2×1-reconstructed Si(100) slab with both atoms of every dimer singly Cl-terminated, F atom (bonded to Si of the surface; one of 3 alike) of reacted ClF3 (split into Cl (on Si) and 3 × F (on Si)), coverage 0.85 × 10¹⁴ cm⁻² by r²SCAN+rVV10 (remark: other products may be lower) → distance from adsorbate F to the bonded surface Si atom 1.58 Å, vertical offset Δz from the highest non-H atom of the pre-adsorption surface 0.1 Å
4H-SiC (P63mc), F on C's site next to Si on C's site, 4H polytype, charge +3, C1 symmetry by HSE06 at r²SCAN's lattice (remark: the structure may be metastable in r2SCAN) → shortest F–Si bond length at the defect 1.807 Å
bare C54-TiSi2(001), F atom (bonded to Si and Ti of the surface) of reacted WF6 (split into F4W (on Si and Ti), F (on Si and Ti) and F (on Ti)), coverage 0.64 per nm² by r²SCAN+rVV10 (remark: the thin slab distorts; the surface is metastable, as it has a lower form; other products may be lower) → distance from adsorbate F to the bonded surface Si atom 1.72 Å, distance from adsorbate F to the bonded surface Ti atom 2.20 Å, vertical offset Δz from the highest non-H atom of the pre-adsorption surface 1.1 Å
α-quartz SiO2(0001) with 9.7 geminal silanols per nm², F atom (bonded to Si of the surface) of reacted F2 (split into FHO (with OH from the slab, with no bond to the surface) and F (on Si)), coverage 0.70 per nm² by r²SCAN+rVV10 (remark: other products may be lower) → distance from adsorbate F to the bonded surface Si atom 1.58 Å, vertical offset Δz from the highest non-H atom of the pre-adsorption surface -0.4 Å